AlCl3 adsorbed on fluorinated bixbyite In2O3(111), with 10.1 F per nm² (coverage 0.56 per nm², intact) was studied in ωB97M-V//r2SCAN+rVV10 (remark: not checked against measurements; one of several forms of this termination; counts from the monomer, though the vapour can be largely dimers; a bond of the surface opens), where its adsorption energy (negative if bound) equals -2.86 eV.
an Al atom inserted into amorphous MgAl2O4 (total cell charge 0, mean over cells of the lowest-energy site) was studied in r2SCAN (remark: not checked against measurements; a learned potential made the glass; an electronic state is unsure), where its solution energy (against bulk Al) equals 2.77 eV and its solution energy (against a free Al atom) equals -0.82 eV.
diffusion of the Si vacancy along the (101) twin boundary in C54 TiSi2 (axes ordered a < b < c) was studied in PBEsol (remark: not checked against measurements), where its segregation energy from the same defect in bulk TiSi2 (negative if bound) equals -1.40 eV.
Within HSE06, an O atom (bonded to 3 In at 2.08 to 2.17 Å; 6.4 Å into the amorphous In2O3 from the interface) in a stack of amorphous In2O3 capped with amorphous HfO2 (remark: one small model of the interface) is found to have an intrinsic-atomic-orbital (IAO) charge of O (ground state) of -0.82 e.
The reaction WF6 → WF5* + F* (opening one of the surface's Si-N bonds) on amorphous Si3N4 with 4.3 NH2 and 4.3 NH per nm² (1.16 nm² cell) was studied in rev-vdW-DF2//r2SCAN+rVV10 (remark: not checked against measurements; its edge-sharing tetrahedra may be unusually reactive; one patch of a glass that a learned potential made; the slab has a lower form), where its reaction energy (from the separated reactants to the adsorbed products) equals -1.44 eV.
Within HSE06 (relaxed in HSE06), interstitial H in loosely packed, low-density amorphous InGaZnO4 (5.53 g/cm³) (N = 168 atoms, sample 1, EF − E_CBM = 0, with respect to ½H2) (remark: a learned potential made the glass; the activation energy is too high, to judge by measurements; the highest saddle's energy is only estimated) is found to have a lowest formation energy plus long-range migration barrier (charge +1) of 0.42 eV.
Within rev-vdW-DF2, CHCHCH on Si-terminated hexagonal MoSi2(10-11) is found to have a net Bader charge on the adsorbate of -1.72 e, a work function change on adsorption (one adsorbate per 1.07 nm²) of -0.39 eV and a highest harmonic wavenumber of the adsorbate of 3046 cm-1.
an isolated Ru adatom on Co(0001) with 25% Ag in the top layer was studied in r2SCAN+rVV10 (remark: this method missed its lab check on metal adatoms; the added element's arrangement is assumed), where its adsorption energy from the free atom (negative if bound) equals -5.364 eV.
Within ωB97M-V/SMD//B3LYP-D4, TS1 (aqueous Si–Sn cleavage by HF2⁻, SiH3-SnH3 cluster model of SiGeSn) (3 further explicit waters, etchant at 1 mol/L, associative path; at this point: Si-F forms) is found to have a Si-Sn Wiberg bond order (bond to the leaving group) of 0.91, an intrinsic atomic orbital charge on the central Si of 0.48 e, an intrinsic atomic orbital charge on the leaving Sn of 0.39 e and a Si-F Wiberg bond order (forming bond) of 0.14.
The reaction Hf(NMe2)4 → Hf(NMe2)3* + NMe2* (dissociative adsorption) on Ru(0001) with a 0.25 ML p(2×2) O overlayer in hcp hollow sites (in-plane supercell area 1.01 nm²) was studied in RPBE//r2SCAN+rVV10 (remark: not checked against measurements), where its adsorption energy before reaction (negative if bound) equals 0.80 eV, its reaction energy (from the separated reactants to the product) equals 0.94 eV and its reaction energy (from the separated reactants to the product, at the best site found) equals 0.61 eV.
An O atom (bonded to 3 Al at 1.75 to 2.05 Å; 2.9 Å from the defect's centre; 5.1 Å into the amorphous Al2O3 from the interface at the Ga face (0001) of GaN) at an O vacancy (charge 0; 3.6 Å into the amorphous Al2O3 from the interface at the Ga face (0001) of GaN) in a stack of Al2O3 on GaN(0001) was studied in PBEsol ΔSCF on HSE06 geometries (remark: atoms' shifts narrowly missed their lab check; one small model of the interface; the glass has partly ordered), where its core-level O 1s binding-energy shift (relative to the same atom without the defect) equals -0.33 eV, its initial-state part of the O 1s shift (relative to the same atom without the defect) equals -0.14 eV and its final-state (screening) part of the O 1s shift (relative to the same atom without the defect) equals -0.19 eV.
Pt(111) + 3.7 Br/nm² (adsorbed on the bare surface) (0.80 nm² slab cell) was studied in r2SCAN+rVV10 (remark: r2SCAN+rVV10's magnetism here may be an artefact), where its mean Bader charge (added Br bonded to 3 Pt, in an fcc hollow) equals -0.19 e and its mean Br-Pt bond length (added Br bonded to 3 Pt, in an fcc hollow) equals 2.606 Å.
A C atom (bonded to H and 2 C) of intact adsorbed hexafluoroacetylacetone (enol) on O-terminated TiN(111) (1 ML of O on the sites of the next N layer, with H on one third of the O atoms) (1.08 nm⁻² coverage) was studied in r2SCAN+rVV10 (remark: an idealized termination; a bond of the surface opens), where its bond length C-H equals 1.08 Å, its shortest bond length C-C equals 1.34 Å, its longest bond length C-C equals 1.46 Å and its height above the adsorbate-free surface's top heavy atom equals 3.0 Å.
Within r2SCAN+rVV10, the reaction Si-CH3 + HF → Si-F + CH4 of one molecule with one Si-CH3 bond in amorphous Si40C44H60 (SiC:H, [H] = 42 at.%) (at one 1.85 Å bond chosen for a low-lying TS, where the attacked Si has 4 C neighbors and the leaving C has 3 H and 1 Si, at 105°, 111° and 116° to the bond) (remark: the glass is a bond-switching model) is found to have a zero-point correction to the energy of the molecule beside the bond before it reacts (relative to the free gas and the empty glass) of 0.05 eV, a zero-point correction to the transition-state energy (relative to the free gas and the empty glass) of -0.03 eV and a zero-point correction to the reaction energy (from the free gas and the empty glass, with the by-product removed to the gas) of 0.02 eV.
Within RPBE on rescaled r2SCAN geometries, the N-O pair (interstitial N and interstitial O) in Mo (Im-3m) (108-site supercell, 2.59 Å apart, sharing 1 host neighbour, N beside 6 Mo, O beside 4 Mo) (remark: not checked against measurements; the interaction reaches far, so further shells and periodic images may matter) is found to have a binding energy (positive if they attract) of 0.121 eV.
Within r2SCAN, an Ti atom inserted into amorphous W36Si14N50 (largest interstitial voids as initial sites, relaxed, arithmetic mean over sites) (remark: not checked against measurements; a learned potential made the glass; the glass settled further at some sites) is found to have a solution energy (against bulk Ti) of -2.36 eV.
the fluorine-on-oxygen substitutional defect in Ga2O3 (amorphous) (Q = +1, fluoride ion, CN = 2, r(Ga–F) = 1.84/1.98 Å) was studied in r2SCAN (remark: a learned potential made the glass), where its highest harmonic wavenumber of the defect's atoms, with the host held equals 561 cm-1 and its Bader charge of that F equals -0.79 e.
Within HSE06 on r2SCAN geometries (VASP), substitutional S on the Si site at the (111) extrinsic stacking fault in cubic elemental silicon (No. 227) (charge state 0, relative to its bulk site) (remark: not checked against measurements) is found to have a site energy (1.2 Å from the fault's middle, in cubic stacking) of -0.105 eV, a site energy (2.0 Å from the fault's middle, in hexagonal stacking) of 0.041 eV and a site energy (5.1 Å from the fault's middle, in cubic stacking) of -0.123 eV.
the gas-phase dissociative ionization e⁻ + CHFClI → CHFCl⁺ + I + 2 e⁻ was studied in PBE0-D3(BJ)//ωB97X-D3(BJ), where its thermochemical threshold energy at 0 K equals 10.51 eV.
Within r2SCAN, a recoil event initiated on the carbon sublattice of cubic carborundum (No. 216) (struck atom bonded to 4 Si, 18.8 eV transferred, single event, 184 atoms per cell, 0 K, initial momentum ~3° off [100] and 52° off the direction to a bonded atom, C lying 4.3 Å downrange at a lateral offset of 0.2 Å) (remark: not checked against measurements) is found to have an energy stored in the relaxed damage of 11.54 eV.
Within B2GP-PLYP-D3(BJ)//ωB97X-D3(BJ), gaseous Al(MeCp)Me2 (name: dimethyl(methylcyclopentadienyl)aluminium) (remark: not checked against measurements; the ion is at best metastable) is found to have an adiabatic electron affinity (the anion is rearranged) of 0.01 eV and an anion vertical detachment energy (the anion is rearranged) of 1.03 eV.
the gas-phase reaction Hf(NMe2)3(NEt2) → Hf(NHEt)(NMe2)3 + C2H4 was studied in r2SCAN-D4//PBE0-D3(BJ) (remark: not checked against measurements), where its activation enthalpy at 298 K (one step) equals 264.0 kJ/mol.
a freestanding (010)-oriented HfO2 thin film 6 cation layers thick, cut from the ferroelectric orthorhombic Pca2_1 phase (polar axis along c, 1 O replaced by NH on each surface per 26 Å² cell) was studied in PBEsol on r2SCAN+rVV10 geometries (remark: not checked against measurements), where its surface energy (mean of both faces, relative to the crystal and free NH3 and H2O at 0 K) equals 2.62 J/m2, its energy relative to the bulk monoclinic (P21/c) phase and free NH3 and H2O at 0 K equals 777.0 meV per cation, its energy of the crystal that it was cut from relative to the bulk monoclinic (P21/c) phase equals 60.0 meV per cation and its energy change from the bare film (per O replaced by NH, taking up NH3 and giving off H2O, negative if favorable) equals 1.155 eV.
the aqueous cleavage of the Si-N bond of Si(CH3)(OH)2-NHSiH3 (a cluster model of SiCN) by H3PO4 (3 further explicit waters, etchant at 1 mol/L, associative path) was studied in PBE0-D3(BJ)/SMD//B3LYP-D4 (remark: this method missed its lab check), where its Gibbs energy of the reactant complex relative to the separated reactants (25 °C) equals 9.9 kJ/mol, its Gibbs energy of the first transition state relative to the separated reactants (Si-O forms, 25 °C) equals 42.3 kJ/mol, its Gibbs energy of the intermediate relative to the separated reactants (adduct, 25 °C) equals 7.2 kJ/mol, its Gibbs energy of the second transition state relative to the separated reactants (Si-N breaks, 25 °C) equals 9.9 kJ/mol and its Gibbs energy of the product complex relative to the separated reactants (25 °C) equals -41.4 kJ/mol.
Within HSE06 on r2SCAN geometries, an O vacancy (charge +1; the missing O was bonded to 1 In, 1 Ga and 1 Zn; nearest metals In at 1.9 Å, Zn at 2.0 Å, Ga at 2.6 Å, Ga at 3.7 Å and Ga at 3.9 Å) in amorphous In-Ga-Zn-O (In:Ga:Zn = 1:2:1) (remark: not checked against measurements; a learned potential made the glass; this form is never the stable one in HSE06) is found to have a standard deviation of the whole ESR pattern from In, Ga and H hyperfine splittings of 608.6 mT, a standard deviation of the whole ESR pattern from In, Ga and H hyperfine splittings (without the nucleus that adds most) of 2.1 mT and a participation ratio of the spin (as a share of a cell of about 170 atoms) of 0.021.
Within r2SCAN, an O atom (bonded to 2 In and 1 Ga; 3.18 Å from the defect) at an O vacancy (charge +2; the missing O was bonded to 3 In and 1 Ga; nearest metals Ga at 2.0 Å, In at 2.3 Å, In at 2.5 Å, In at 2.7 Å and In at 3.3 Å) in a-In-Ga-O (cation ratio In:Ga = 1:1) (remark: not checked against measurements; a learned potential made the glass; without the cell's charged background, about 0.2 eV higher per unit of positive charge; with the core hole its sign may differ) is found to have an initial-state O 1s binding-energy shift (relative to its element's mean in the defect-free film) of 0.89 eV and an initial-state O 1s binding-energy shift (relative to the same atom without the defect) of 0.34 eV.
Within RPBE on rescaled rev-vdW-DF2 geometries, H in place of one Ru atom 4.3 Å below the Al-terminated RuAl(100) surface (H sits at the side of the vacancy, whose formation is included) (remark: the same calculation in rev-vdW-DF2 missed its lab check on pure metals) is found to have a substitution energy (H taken from gaseous ½ H2, Ru returned to solid Ru) of 1.49 eV.
Within PBE0-D3(BJ)/SMD//B3LYP-D4, aqueous Si-N scission with H3PO4 as the etching species (Si(NH2)3-NHSi(CH3)3 cluster for SiCN) (microsolvated by 3 extra waters, 1 mol/L etchant, associative route) (remark: this method missed its lab check; the change with temperature is unreliable; probably overstates the barrier, as another protonated group would leave first; ωB97M-V's Si-N barriers are far below those from measured etch rates) is found to have a log10 of the Eyring rate per bond in s⁻¹ (80 °C, 1 mol/L of etchant) of 5.8 and a log10 of the Eyring rate per bond in s⁻¹ (160 °C, 1 mol/L of etchant) of 7.4.
Within r2SCAN+rVV10//rev-vdW-DF2, the Ta(CH3O)3(NH2)*-to-Ta(CH3OH)(CH3O)2(NH)* step on an ε-TaN(10-11) slab terminated by N atoms (remark: this method puts whole depositions too far uphill) is found to have a reaction energy (each species adsorbed separately) of 0.77 eV.
the aqueous oxidation of the Si-Si bond of SiH3-SiH3 (a cluster model of silicon) by H2O2 with HF (one-step oxidation mechanism, with 3 additional explicit waters, etchant as a preformed complex at 1 M) was studied in LC-ωPBE-D3(BJ)/SMD//B3LYP-D4 (remark: this method missed its lab check; the change with temperature is unreliable), where its log10 of the Eyring rate per bond in s⁻¹ (80 °C, 1 mol/L of preassociated etchant) equals -10.9.
Within PBEsol, the Cl adatom on the (111) surface of cubic copper (No. 225) (unreconstructed stepped (332) surface with 11.7 Å wide terraces separated by close-packed, {111}-microfaceted B steps, one Cl every 7.6 Å along the step direction) (remark: not checked against measurements) is found to have a binding energy to the step (from its best terrace site to its best step site, positive if it gathers at steps) of 0.28 eV, a change in the step energy per length (on moving the Cl from the terrace to the step) of -37 meV/Å, a log10 of the ratio of its best step site's occupancy to its best terrace site's (dilute Boltzmann estimate at 25 °C) of 4.7, a log10 of the ratio of its best step site's occupancy to its best terrace site's (dilute Boltzmann estimate at 200 °C) of 3.0 and a log10 of the ratio of its best step site's occupancy to its best terrace site's (dilute Boltzmann estimate at 400 °C) of 2.1.
Within HSE06 ΔSCF on r2SCAN+rVV10 geometries, a surface O atom (bonded to 2 Ti; 1.2 Å below the surface's top heavy atom; one of 3 alike) of chlorinated rutile TiO2(110), with 2.6 terminal Cl and 2.6 bridging Cl per nm² (remark: its lab check passed, but had no case like this) is found to have a core-level O 1s binding energy (from the vacuum level, calibrated to one measured line) of 536.36 eV and a core-level O 1s binding-energy shift (relative to the substrate's own line) of -0.32 eV.